| compound | symmetry | case | theory | remark | energy of substitution [eV] |
|---|---|---|---|---|---|
| AlO3Sc perovskite | Pnma | rhodium atom occupying a scandium lattice site (RhSc), 1 in 8 | SevenNet-l3i5+D3(BJ) (machine-learned potential) | - | 8.48 |
| kesterite Cu2ZnSnSe4 | I-4 | Ga substituting for Cu (site 1 of 2), 1 in 8 | r²SCAN | doubtful | 0.73 |
| MgVO3 | Cmcm | Na substituting for Mg, 1 in 6 | r2SCAN+D3(BJ)-ATM | - | 2.18 |
| Ti3AlN2 | P63/mmc | Mn substituting for Ti (6-fold site), 1 in 24 | r²SCAN | - | 3.15 |
| ordered In0.5Al0.5Sb | R3m | lead atom occupying an aluminum lattice site (PbAl), 1 in 7 | r²SCAN | - | 1.02 |
| AlCrCu | P4/nmm | zinc atom occupying an aluminum lattice site (ZnAl), 1 in 8 | optB86b-vdW | doubtful: it includes the strain energy of another functional's geometry | 0.65 |
| 2H-MoTe2 | P63/mmc | Ca substituting for Mo, 1 in 8 | rev-vdW-DF2 | - | 0.89 |
| CGaTi2 MAX phase | - | molybdenum atom occupying a titanium lattice site (MoTi), 1 in 16 | MACE-MPA-0 (machine-learned potential) | - | 0.84 |
| Al2GaN6Sc3 | P3m1 | carbon atom occupying a nitrogen lattice site (CN) (site 6 of 6), 1 in 18 | r²SCAN | - | 3.79 |
| PdSiSr | P2_13 | platinum atom occupying a palladium lattice site (PtPd), 1 in 16 | SCAN+rVV10 | doubtful: it includes the strain energy of another functional's geometry | -0.98 |
| In11Sr3 | C2/m | lanthanum atom occupying a strontium lattice site (LaSr) (12-fold site), 1 in 6 | HSE | - | -0.37 |
| L12 Rh3Ta | - | platinum atom occupying a tantalum lattice site (PtTa), 1 in 8 | optB88-vdW | doubtful: it includes the strain energy of another functional's geometry | 2.89 |
| Cu2CdSnS2Se2 | C2 | As substituting for Se, 1 in 8 | MACE-MPA-0 (machine-learned potential) | - | 0.88 |
| HfTaCN | P3m1 | Si substituting for C, 1 in 9 | GGA-PBEsol | - | 4.25 |
| Ni4O8Zn | R-3m | iridium atom occupying a nickel lattice site (IrNi) (site 1 of 2), 1 in 8 | r2SCAN+rVV10 | not the ground state; doubtful: the cells may differ in a second way, such as a distortion that only some of them made, so their differences needn't come from the stated change | 1.06 |
| rhombohedral AlBiO3 | R3c | lithium atom occupying an aluminum lattice site (LiAl), 1 in 8 | vdW-DF2 | doubtful: it includes the strain energy of another functional's geometry | 5.41 |